DFT results

formula, case, method, remark, ΔE of ligand uptake [eV]
a-HfO2 with 6.7 F/nm², "reaction Hf* + F* + HCl(g) → HfCl* + HF(g) at a top Hf atom (originally bonded to 5 F and 1 O), surface area of 1.19 nm² per cell", HSE06-D3(BJ)//r²SCAN+rVV10, "not checked against measurements; one patch of a glass that a learned potential made; the surface is metastable, as it has a lower form", 0.05
"α-AlF3, (11-20) surface", "reaction Al* + F* + Sn(acac)2(g) → Al(acac)* + SnF(acac)(g) at a top Al atom (originally bonded to 5 F), surface area of 1.39 nm² per cell", RPBE//r²SCAN+rVV10, not checked against measurements, -1.19
fluorinated α-Al2O3(0001) with 10.2×10¹⁴ F/cm², "reaction Al(NMe2)2* + F* + Ga(NMe2)3(g) → Al(NMe2)3* + GaF(NMe2)2(g) at a top Al atom (originally bonded to 3 F and 3 O), reconstructed surface, 1.37 nm² cell", RPBE//r²SCAN+rVV10, "not checked against measurements; a state may be metastable; the starting site has a lower form; the surface has many rebuilt forms, and lower ones may exist", 1.12